## Ru(0001), with a quarter layer of O in hcp hollows (2×2), C atom (bonded to 3 H and C; 4.5 Å above the adsorbate-free surface's top heavy atom) of intact adsorbed acetylacetone (enol), coverage 0.99 per nm²
r2SCAN on r2SCAN+rVV10 geometries results
remark: the hole is probably overscreened in this small cell; a charge-transfer final state, so the main line may lie higher
net Bader charge of the core-ionized carbon atom, core-hole charge included: -1.11 e
gain in QTAIM electron population of the adsorbate due to the core hole (exaggerates the charge transfer): 0.72

## a-SiO2 functionalized with OH at 4.1 groups/nm², C atom (in C8H20HfO4; bonded to 2 H, O and C; C-O 1.41 Å, C-C 1.52 Å; one of 3 alike) of reacted Hf(OEt)4 (split into C6H15HfO3 (on O) and C2H5O (on Si)), adsorbate coverage of 0.34 per nm²
r2SCAN on r2SCAN+rVV10 geometries results
remark: one small patch, and a learned potential made the glass; the surface is metastable, as it has a lower form; other products may be lower
Bader effective charge of carbon in the ground state: 0.62 e
net Bader charge of the core-ionized carbon atom, core-hole charge included: -0.51 e
gain in QTAIM electron population of the adsorbate due to the core hole (exaggerates the charge transfer): 0.06
initial-state ΔBE(C 1s) range across like atoms (max − min): 0.35 eV

## 0.5 ML O(3-fold hollow)/Mo(110)-(2×1), C atom (bonded to 2 H and 2 C; one of 2 alike) of intact adsorbed BuNH2, adsorbate coverage of 0.89 per nm²
r2SCAN on r2SCAN+rVV10 geometries results
Bader effective charge of carbon in the ground state: 0.05 e
initial-state ΔBE(C 1s) range across like atoms (max − min): 0.25 eV

## aminated monoclinic HfO2(001) slab with 3.8 NH2 and 3.8 OH per nm², both in bridge sites, C atom (in C2H3O2; bonded to 2 O and C) of reacted acetic acid (split into C2H3O2 (on Hf) and H (on N)), adsorbate coverage of 0.95 per nm²
r2SCAN on r2SCAN+rVV10 geometries results
remark: the surface is metastable, as it has a lower form; other products may be lower; less sure, as electrons probably drifted into a level that the hole pulls down
net Bader charge of the core-ionized carbon atom, core-hole charge included: 0.50 e
gain in QTAIM electron population of the adsorbate due to the core hole (exaggerates the charge transfer): 0.22

## Cl-terminated Si(100)-(2×1) (one Cl per dimer atom), C atom (in C2H5; bonded to 3 H and C) of reacted AlEt3 (split into C4H10AlCl (with Cl from the slab, with no bond to the surface) and C2H5 (on Si)), adsorbate coverage of 0.85 per nm²
r2SCAN on r2SCAN+rVV10 geometries results
remark: other products may be lower
Bader effective charge of carbon in the ground state: 0.01 e
net Bader charge of the core-ionized carbon atom, core-hole charge included: -1.11 e
gain in QTAIM electron population of the adsorbate due to the core hole (exaggerates the charge transfer): 0.19